Simulation summary

Bi4Sb2Se9, nanosheet / r2SCAN meta-GGA / ionization potential (IP): 5.78 eV
monoclinic HfO2 in P2_1/c, (010) facet, 5.2 Å film / DFT (PBEsol) / ionization potential (IP): 3.87 eV
TiSiO4 in I4_1md, (110) facet, 6.6 Å film / revPBE / ionization potential (IP): 7.41 eV
Pb2Si3C5 in C2, (100) surface, 3.7 Å film / DFT (PBE) / ionization potential (IP): 4.02 eV
InS in P6_3/mmc, nanosheet, 2 layers / PBE+D3(BJ) / ionization potential (IP): 6.12 eV
GeSiO4 in P2_1, (001) facet, 21.1 Å film / DFT (PBEsol) / ionization potential (IP): 8.06 eV
GeSSe, nanosheet / RPBE (remark: doubtful) / ionization potential (IP): 5.88 eV
BiSb3Se4Te2, neutral Bi on the Se site (Bi_Se) (site 2 of 4) in a sheet, 20-atom cell / HSE06 hybrid DFT (remark: doubtful) / ionization potential (IP): 5.06 eV
zinc blende GaP in F-43m, (110) facet, 7.7 Å film / HSE06@PBE / ionization potential (IP): 5.80 eV; vs observed: ionisation energy 5.98 eV (single crystal, (110) face, 1x1 surface)
BiSbTe3 in P2/m, nanosheet, 2 layers / PBE+D3(BJ) / ionization potential (IP): 4.80 eV
GeSiP2 in Cm, nanosheet, 2 layers / r²SCAN+D3(BJ)-ATM (remark: doubtful) / ionization potential (IP): 5.47 eV
YLaO3 in P3m1, (11-20) facet, 3.8 Å film / rev-vdW-DF2 / ionization potential (IP): 4.51 eV
Al2ScYN4 in R-3m, (11-20) facet, 7.8 Å film / DFT (PBEsol) / ionization potential (IP): 3.40 eV
PbTe in Fm-3m, (110) facet, 13.5 Å film / HSE06 hybrid DFT / ionization potential (IP): 4.93 eV; vs observed: PbTe (Fm-3m): ionisation energy 5 eV (photoemission threshold)
Ag2S in P43212, (100) surface, 4.5 Å film / DFT (PBEsol) / ionization potential (IP): 4.94 eV
crocoite (CrPbO4), (001) facet, 3.5 Å film / AM05 (remark: doubtful) / ionization potential (IP): 7.18 eV
2H-SnS2, nanosheet, 3 layers / HSE06@PBE / ionization potential (IP): 7.23 eV; vs observed: SnS2 (P-3m1): ionisation energy 6.44 eV (single crystal, 300 K, slight surface contamination, possible band bending, XPS)
Cd2CaP2 in P-3m1, (11-20) facet, 8.5 Å film / HSE06 hybrid DFT / ionization potential (IP): 4.64 eV
BaAg2SnS4 in I222, (010) surface, 10.7 Å film / DFT-LDA / ionization potential (IP): 5.61 eV
AlScYN3 in P3m1, (11-20) facet, 9.5 Å film / r2SCAN meta-GGA / ionization potential (IP): 3.24 eV
CdI2-type GeI2, nanosheet, 4 layers / rev-vdW-DF2 / ionization potential (IP): 6.00 eV
CdCl2 in R-3m, sheet, 1 layer / r2SCAN meta-GGA / ionization potential (IP): 8.36 eV
SiGe in R3m, (11-20) facet, 13.9 Å film, hydrogen-capped / DFT (PBE) / ionization potential (IP): 4.50 eV
SnSrSe2 in R-3m, (11-20) facet, 8.8 Å film / DFT (PBE) / ionization potential (IP): 4.09 eV